Calculated properties

[HSE06//r2SCAN+rVV10] rearranged clean β-Si3N4(0001) following N → 3 Cl substitution at 0.7 sites/nm², reaction N(surface) + 3 HCl(g) → 3 Cl(surface) + NH3(g), 1.50 nm² supercell (remark: not checked against measurements; a rebuilt layer, which a real surface needn't reach; its edge-sharing tetrahedra may be unusually reactive): mean differential reaction energy over the range from zero to this coverage = -6.24 eV
[r2SCAN+rVV10] initially bare bixbyite In2O3(111), after replacing 1.7 O per nm² by 2 Br each, reaction O(surface) + Br2(g) → 2 Br(surface) + 1/2 O2(g), 1.78 nm² cell (remark: not checked against measurements): mean differential reaction energy over the range from zero to this coverage = -1.96 eV
[RPBE//r2SCAN+rVV10] initially bare wurtzite ZnO(10-10), after replacing 3.0 O per nm² by 2 Cl each, reaction O(surface) + 2 HCl(g) → 2 Cl(surface) + H2O(g), 1.34 nm² cell (remark: not checked against measurements; a rebuilt layer, which a real surface needn't reach): mean differential reaction energy over the range from zero to this coverage = -1.94 eV, mean ΔE_rxn from 1.5 nm⁻² up to this coverage = -2.07 eV
[r2SCAN+rVV10] a-HfO2 surface after ligand exchange of 6.7 OH/nm² by Cl, starting from 6.7 OH/nm², reaction OH(surface) + HCl(g) → Cl(surface) + H2O(g), 1.20 nm² supercell (remark: not checked against measurements; a rebuilt layer, which a real surface needn't reach; one patch of a glass that a learned potential made): mean differential reaction energy over the range from zero to this coverage = -0.08 eV, mean ΔE_rxn from 5.0 nm⁻² up to this coverage = 0.42 eV
[RPBE//r2SCAN+rVV10] initially bare amorphous InGaZnO4, after replacing 3.4 O per nm² by 2 Br each, reaction O(surface) + 2 HBr(g) → 2 Br(surface) + H2O(g), 1.16 nm² cell (remark: not checked against measurements; a rebuilt layer, which a real surface needn't reach; one patch of a glass that a learned potential made): mean differential reaction energy over the range from zero to this coverage = -1.77 eV, mean ΔE_rxn from 1.7 nm⁻² up to this coverage = -1.18 eV
[RPBE//r2SCAN+rVV10] initially clean Pt(110) after adsorption of 1.1 Cl atoms per nm², reaction 1/2 Cl2(g) → Cl(surface), 0.87 nm² supercell (remark: r2SCAN+rVV10 missed its lab check; its electronic state is in doubt; r2SCAN+rVV10's magnetism here may be an artefact): mean differential reaction energy over the range from zero to this coverage = -1.59 eV
[rev-vdW-DF2//r2SCAN+rVV10] initially bare Si0.5Ge0.5(100), with buckled dimers (p(2×2)), after adsorbing 4.9 F per nm², reaction F(g) → F(surface), 1.23 nm² supercell (remark: r2SCAN+rVV10 missed its lab check on metals; a rebuilt layer, which a real surface needn't reach; one random arrangement of the alloy): mean differential reaction energy over the range from zero to this coverage = -5.44 eV
[r2SCAN+rVV10] MoS2 monolayer with Cl on 8.6 S sites per nm², reaction S(surface) + HCl(g) + 1/2 H2(g) → Cl(surface) + H2S(g), 1.40 nm² supercell (remark: not checked against measurements; a rebuilt layer, which a real surface needn't reach): mean differential reaction energy over the range from zero to this coverage = 1.18 eV, mean ΔE_rxn from 5.7 nm⁻² up to this coverage = 0.59 eV
[RPBE//r2SCAN+rVV10] F-adsorbed NiSi(010) (10.6 atoms/nm² on the bare surface, Pnma setting with b shortest), reaction HF(g) → F(surface) + 1/2 H2(g), 1.13 nm² supercell (remark: not checked against measurements; a rebuilt layer, which a real surface needn't reach; the starting surface has a lower form): mean differential reaction energy over the range from zero to this coverage = -0.98 eV
[r2SCAN+rVV10] Si(100)-(2×1):H (one H on each dimer atom) with 0.8 H per nm² replaced by I, reaction H(surface) + HI(g) → I(surface) + H2(g), 1.18 nm² supercell (remark: this method missed its lab check on metals): mean differential reaction energy over the range from zero to this coverage = -0.96 eV
[HSE06//r2SCAN+rVV10] low (α) cristobalite SiO2(101) with 4.9 nm⁻² single silanols, after F substitution of 3.7 nm⁻² OH, reaction OH(surface) + HF(g) → F(surface) + H2O(g), 1.63 nm² supercell (remark: not checked against measurements): mean differential reaction energy over the range from zero to this coverage = -0.37 eV, mean ΔE_rxn from 2.5 nm⁻² up to this coverage = -0.36 eV
[HSE06//r2SCAN+rVV10] AlN(10-10), bare before modification, with each of 6.5 N per nm² replaced by 3 F, reaction N(surface) + 3/2 F2(g) → 3 F(surface) + 1/2 N2(g), 0.93 nm² supercell (remark: not checked against measurements; a rebuilt layer, which a real surface needn't reach): mean differential reaction energy over the range from zero to this coverage = -12.36 eV
[rev-vdW-DF2//r2SCAN+rVV10] initially bare Al(111), after adsorbing 21.8 F per nm², reaction 1/2 F2(g) → F(surface), 0.83 nm² cell (remark: r2SCAN+rVV10 missed its lab check; a rebuilt layer, which a real surface needn't reach): mean differential reaction energy over the range from zero to this coverage = -4.57 eV, mean ΔE_rxn from 14.5 nm⁻² up to this coverage = -4.70 eV
[rev-vdW-DF2//r2SCAN+rVV10] initially clean Mo(110) after adsorption of 3.6 Cl atoms per nm², reaction 1/2 Cl2(g) → Cl(surface), 0.84 nm² supercell (remark: r2SCAN+rVV10 missed its lab check): mean differential reaction energy over the range from zero to this coverage = -3.03 eV, mean ΔE_rxn from 1.2 nm⁻² up to this coverage = -3.04 eV
[rev-vdW-DF2//r2SCAN+rVV10] initially clean Ir(111) after adsorption of 5.2 F atoms per nm², reaction 1/2 F2(g) → F(surface), 0.76 nm² supercell (remark: r2SCAN+rVV10 missed its lab check): mean differential reaction energy over the range from zero to this coverage = -2.43 eV, mean ΔE_rxn from 3.9 nm⁻² up to this coverage = -2.40 eV
[r2SCAN+rVV10] initially bare monoclinic ZrO2(-111), after adsorbing 6.8 HF per nm², reaction HF(g) → HF(surface, split or whole), 1.33 nm² cell (remark: not checked against measurements; a rebuilt layer, which a real surface needn't reach): mean differential reaction energy over the range from zero to this coverage = -1.84 eV, mean ΔE_rxn from 5.3 nm⁻² up to this coverage = -1.65 eV
[RPBE//r2SCAN+rVV10] initially clean Cu(100) after adsorption of 7.9 N atoms per nm², reaction 1/2 N2(g) → N(surface), 1.01 nm² supercell (remark: r2SCAN+rVV10 missed its lab check): mean differential reaction energy over the range from zero to this coverage = 0.91 eV, mean ΔE_rxn from 3.9 nm⁻² up to this coverage = 0.98 eV
[r2SCAN+rVV10] initially bare Ru(0001), after adsorbing 5.3 N per nm², reaction 1/2 N2(g) → N(surface), 0.76 nm² cell (remark: this method missed its lab check): mean differential reaction energy over the range from zero to this coverage = -1.05 eV, mean ΔE_rxn from 4.0 nm⁻² up to this coverage = -0.48 eV
[HSE06//r2SCAN+rVV10] initially bare GaN(10-10), after replacing 2.0 N per nm² by 3 Cl each, reaction N(surface) + 3/2 Cl2(g) → 3 Cl(surface) + 1/2 N2(g), 0.99 nm² cell (remark: not checked against measurements): mean differential reaction energy over the range from zero to this coverage = -5.71 eV
[r2SCAN+rVV10] hydroxylated MgO(111), with 13.1 bridging OH per nm², after replacing 1.1 OH per nm² by Cl, reaction OH(surface) + HCl(g) → Cl(surface) + H2O(g), 0.92 nm² cell (remark: not checked against measurements): mean differential reaction energy over the range from zero to this coverage = -0.39 eV
[RPBE//r2SCAN+rVV10] Ge(111):H (one H per top Ge atom) after 4.8 nm⁻² of the H is displaced by I, reaction H(surface) + HI(g) → I(surface) + H2(g), 1.25 nm² supercell (remark: r2SCAN+rVV10 missed its lab check on metals): mean differential reaction energy over the range from zero to this coverage = -0.56 eV, mean ΔE_rxn from 2.4 nm⁻² up to this coverage = -0.35 eV
[HSE06//r2SCAN+rVV10] rearranged form of hydroxylated hexagonal La2O3(0001), with OH, after replacing 10.0 OH per nm² by F, reaction OH(surface) + HF(g) → F(surface) + H2O(g), 1.20 nm² cell (remark: not checked against measurements; a rebuilt layer, which a real surface needn't reach): mean differential reaction energy over the range from zero to this coverage = -0.81 eV, mean ΔE_rxn from 7.5 nm⁻² up to this coverage = -0.71 eV
[rev-vdW-DF2//r2SCAN+rVV10] α-Al2O3(0001) following HF adsorption on the bare surface to θ = 10.2 nm⁻², reaction HF(g) → HF(surface, split or whole), 1.37 nm² supercell (remark: not checked against measurements; a rebuilt layer, which a real surface needn't reach): mean differential reaction energy over the range from zero to this coverage = -1.76 eV, mean ΔE_rxn from 7.3 nm⁻² up to this coverage = -1.36 eV
[HSE06//r2SCAN+rVV10] F-covered InP(110) at a coverage of 4.1 F atoms/nm², starting from the clean surface, reaction 1/2 F2(g) → F(surface), 1.47 nm² supercell (remark: r2SCAN+rVV10 missed its lab check on metals; a rebuilt layer, which a real surface needn't reach): mean differential reaction energy over the range from zero to this coverage = -3.34 eV, mean ΔE_rxn from 2.7 nm⁻² up to this coverage = -3.38 eV